DFT results

Calculations on Ba₂Pt₆GaSb (C2/m, No. 12) with r2SCAN yield an elastic constant (C11) of 141 GPa, an elastic constant (C12) of 78.2 GPa, an elastic constant (C13) of 77.7 GPa, an elastic constant (C22) of 147 GPa, an elastic constant (C23) of 70.7 GPa and an elastic constant (C33) of 155 GPa.
Calculations on La₄SnAs₂S (P2/m, No. 10) with r2SCAN+rVV10 yield an elastic constant (C44) of 51.1 GPa, an elastic constant (C55) of 52.7 GPa, an elastic constant (C66) of 41.2 GPa, an elastic constant (C15) of -21.1 GPa, an elastic constant (C25) of 19.9 GPa and an elastic constant (C35) of -1.1 GPa.
Calculations on Y₂Ru₃Zn (R-3m, No. 166) with r2SCAN yield an absorption of a small sphere in water (400 to 700 nm) of 14 μm²/μm³ and an absorption of a small sphere in water (700 to 1350 nm) of 3.7 μm²/μm³.
With r2SCAN, we obtain for ordered CaGa₀.₅Al₁.₅ (R-3m, No. 166) an electrons per atom (filled shells, Ga 4s) of 1.2, a band centre from the Fermi level (filled shells, Ga 4s) of -6.10 eV, an electrons per atom (filled shells, Ga 4p) of 2.7, a band centre from the Fermi level (filled shells, Ga 4p) of -2.71 eV, an electrons per atom (filled shells, Al 3p) of 2.5 and a band centre from the Fermi level (filled shells, Al 3p) of -2.89 eV.
Calculations on Hf₃NiAu₂Zn₃ (P-62m, No. 189) with r2SCAN yield an interband ε2 (3 eV) of 12 and an interband ε2 (5 eV) of 9.7.
With r2SCAN, we obtain for MnNiSb₄ (P2/m, No. 10) a states at the Fermi level of 0.39 per eV per atom.
With r2SCAN+rVV10, we obtain for TlCuOsCl₆ (C2, No. 5) a magnetisation of 0.099 T.
Calculations on Pu₂OBr₃ (C2/m, No. 12) with r2SCAN+rVV10 yield an electron effective mass of 31.00 electron masses.
With r2SCAN, we obtain for Pd₂AsTe (P2₁/c, No. 14) a states at Fermi level with spin-orbit coupling of 0.48 per eV per atom.
With r2SCAN, we obtain for Sr₃Au₂Ga₉ (Immm, No. 71) a resistivity times mean free path along worst axis of 25.1 ×10⁻¹⁶ Ω m².
Calculations on the 119Sn Mössbauer spectrum of Y2Ag3SnS6 (C2/m) with r2SCAN yield an isomer shift against CaSnO3 or SnO2 (Sn) of 2.85 mm/s, a quadrupole splitting (Sn) of -0.13 mm/s, a field gradient Vzz (Sn) of 1.56 ×10²¹ V/m² and a field gradient's asymmetry (Sn) of 0.17.
Calculations on Pd3GeAs (Pmc21) with r2SCAN yield a mean Bader charge (Pd) of -0.21 e, a mean Bader charge (Ge) of 0.48 e and a mean Bader charge (As) of 0.15 e.